Calculated properties

bare, unpassivated (001) surface of the monoclinic polymorph of HfO$_{2}$, C atom (in C4H10AlO; bonded to H, O and 2 C) of reacted AlMe2(OiPr) (split into C4H10AlO (on Hf and O) and CH3 (on Hf)), surface concentration Γ = 0.95 nm⁻²
functional: PBEsol ΔSCF on r2SCAN+rVV10 geometries
remark: its lab check passed, but had no case like this; the surface is metastable, as it has a lower form; other products may be lower
E$_{B}$(C 1s) (adsorbate-free surface E$_{vac}$ = 0, calibrated to one experimental line): 291.97 eV

amorphous Ga-Zn oxide (Ga:Zn = 1:5), O atom (bonded to 1 Ga and 3 Zn; 2.94 Å from the defect) at interstitial H (charge -1; as a hydroxyl; nearest metals Zn at 2.5 Å, Zn at 2.6 Å, Zn at 2.7 Å, Zn at 2.8 Å and Zn at 2.9 Å)
functional: LAK on r2SCAN geometries
remark: such values missed their lab check; a learned potential made the glass; metals trap two of the electrons, and in HSE06 such forms are almost never as stable as charge +1; includes a lasting rearrangement of the glass
C_Q (e²qQ/h) of ¹⁷O: -3.03 MHz